Calculated properties

Calculations on α-cristobalite SiO$_{2}$ (pressure: 1.5 GPa) with PET-OMat-S (machine-learned potential) yield a lowest optical phonon at the zone centre (negative if imaginary) of 39.93 cm⁻¹.